Calculated properties

Formula & Space group & System & Theory & Remark & Surface energy [J/m²] \\
\hline
(010)-oriented Mn₄RhAl surface & Amm2, No. 38 & - & r2SCAN & - & 1.8 \\
Li2Pd2H & Cmce & (010) surface & PBEsol & - & 1.0 \\
(0001)-oriented HgZn₂In₄Se₉ surface & P3m1, No. 156 & - & r²SCAN+rVV10 & - & 0.3 \\
LaMnCoSi2 & P4/nmm & (103) surface & r2SCAN & - & 1.3 \\
V2(CN2)N2 & C2/m & (10-1) surface & r2SCAN & - & 0.3 \\
(211)-oriented Mn₂FeS₃ surface & I4/mmm, No. 139 & - & r2SCAN & perhaps lowered by a distortion & 0.6 \\
MgVMo3N6 & P-6c2 & (10-13) surface & PBEsol & - & 2.4 \\
(001)-oriented TiMn₂C surface & I4/mmm, No. 139 & - & r2SCAN & - & 1.8 \\
(113)-oriented ErCrCoSi₂ surface & P4/nmm, No. 129 & - & r2SCAN & - & 1.8 \\
(101)-oriented Au₃AsSe₄ surface & I4̄2m, No. 121 & - & r²SCAN+D4 & - & 0.1 \\
(001)-oriented orthorhombic CaNbO₃ surface & - & - & PBEsol & - & 1.3 \\
(011̄2)-oriented Mn₆TeO₁₂ surface & R3̄, No. 148 & - & r2SCAN & - & 0.9 \\
(103)-oriented HfMnSiH surface & P4/nmm, No. 129 & - & r2SCAN & - & 1.6 \\
(202̄1)-oriented TlZr₃F₁₃ surface & P3̄m1, No. 164 & - & r²SCAN+rVV10 & - & 0.4 \\
(112)-oriented Ba₄P₂S surface & I4̄2d, No. 122 & - & r²SCAN+rVV10 & - & 0.7 \\
(100)-oriented orthorhombic MnCoSi surface & Pnma, No. 62 & - & r2SCAN & - & 2.2 \\
Ca2TiTcO6 & P21/c & (110) surface & r2SCAN & - & 1.4 \\
(100)-oriented Y₂CrNiSi₄ surface & Pmmn, No. 59 & - & r2SCAN & - & 1.7 \\
BaMgP2 & Pnma & (111) surface & r²SCAN+rVV10 & - & 0.8 \\
(010)-oriented SrCaMnGeO₆ surface & Pc, No. 7 & - & r2SCAN & - & 1.3 \\
CrS (chromous sulfide) & C2/c, No. 15 & (110) surface & r2SCAN & - & 0.6 \\
Cu3V4O12 & Im-3 & (411) surface & r2SCAN & - & 0.7 \\
(213̄1)-oriented ZrNb₂Fe₅ surface & R3m, No. 160 & - & r2SCAN & - & 2.6 \\
(201̄)-oriented CsRbKAuPb₃Sn surface & Pc, No. 7 & - & r²SCAN+rVV10 & may be polar & 0.3 \\